Computed values

LAK ΔSCF on r²SCAN geometries gives an In atom (with a share of the trapped electrons; neighbours O at 2.14, 2.18, 2.19 and 2.19 Å; nearest metal Ga at 2.64 Å; 2.55 Å from the defect) at an O vacancy holding one H (charge -1; as H on metal; the missing O was bonded to 1 In, 1 Ga and 2 Zn; nearest metals Zn at 1.7 Å, Ga at 2.0 Å, Zn at 2.3 Å, In at 2.5 Å and Zn at 3.2 Å) in low-density amorphous structure of InGaZnO₄ at 4.75 grams per cubic centimetre (remark: not checked against measurements; a learned potential made the glass; it may ionize in a larger cell; metals trap two of the electrons, and in HSE06 such forms are almost never as stable as charge +1; without the cell's charged background, about 0.2 eV higher per unit of positive charge) an E_B(In 3d) − ⟨E_B(In 3d, defect-free film)⟩ of -1.00 eV.